{"formula": "Mg3BN3", "sg": "P63/m", "case": "neutral B interstitial, 28-atom cell", "xc": "HSE06", "maximum atomic displacement in the host lattice [Å]": 0.741}
{"formula": "Li4Sr3Si2N6", "sg": "C2/m, #12", "case": "neutral Li_{i}, 45-atom host supercell", "xc": "r2SCAN", "maximum atomic displacement in the host lattice [Å]": 0.152}
{"formula": "V3N2", "sg": "R-3c, #167", "case": "neutral N_{i}, 40-atom host supercell", "xc": "r2SCAN", "maximum atomic displacement in the host lattice [Å]": 0.160}
{"formula": "Sn2Si4C5Ge", "sg": "P2, #3", "case": "neutral Si_{i}, 24-atom host supercell", "xc": "HSE06", "maximum atomic displacement in the host lattice [Å]": 1.234}
{"formula": "InGa6Sb7", "sg": "P1, #1", "case": "neutral V_{Sb} (site 5 of 7), 28-atom host supercell", "xc": "r2SCAN", "maximum atomic displacement in the host lattice [Å]": 2.931}
{"formula": "Sc4GeSe3", "sg": "I4/mmm, #139", "case": "neutral N_{i}, 32-atom host supercell", "xc": "r2SCAN", "maximum atomic displacement in the host lattice [Å]": 0.370}
{"formula": "Sc3ZnN", "sg": "Imma", "case": "neutral Sc vacancy (13-fold site), 30-atom cell", "xc": "r2SCAN", "maximum atomic displacement in the host lattice [Å]": 0.244}
{"formula": "Ti5Te", "sg": "Cmmm, #65", "case": "neutral O_{i}, 36-atom host supercell", "xc": "r2SCAN", "maximum atomic displacement in the host lattice [Å]": 0.082}
{"formula": "Hf2MoPt", "sg": "P4/mmm, #123", "case": "neutral O_{i}, 32-atom host supercell", "xc": "r2SCAN", "maximum atomic displacement in the host lattice [Å]": 0.479}
{"formula": "Ca2Pd3AgAs4", "sg": "P-4m2, #115", "case": "neutral Ag_{i}, 40-atom host supercell", "xc": "r2SCAN", "maximum atomic displacement in the host lattice [Å]": 0.756}
{"formula": "InSbCl6", "sg": "P312", "case": "neutral He interstitial, 24-atom cell", "xc": "r²SCAN+D3(BJ)", "maximum atomic displacement in the host lattice [Å]": 0.103}
{"formula": "ZnTiF6", "sg": "Fm-3m, #225", "case": "neutral Ti_{i}, 32-atom host supercell", "xc": "r2SCAN", "maximum atomic displacement in the host lattice [Å]": 0.229}
{"formula": "TlAlI4", "sg": "P21/c, #14", "case": "neutral He_{i}, 24-atom host supercell", "xc": "HSE06", "maximum atomic displacement in the host lattice [Å]": 0.328}
{"formula": "PdAg8", "sg": "I4/mmm, #139", "case": "neutral Ag_{i}, 27-atom host supercell", "xc": "r2SCAN", "maximum atomic displacement in the host lattice [Å]": 0.413}
{"formula": "Nb4InGaC2", "sg": "P-6m2", "case": "neutral Nb interstitial, 32-atom cell", "xc": "r2SCAN", "maximum atomic displacement in the host lattice [Å]": 1.811}
{"formula": "Rb2CdNiF6", "sg": "Fm-3m, #225", "case": "neutral Cu_{i}, 30-atom host supercell", "xc": "r2SCAN", "remark": "not the ground state", "maximum atomic displacement in the host lattice [Å]": 1.163}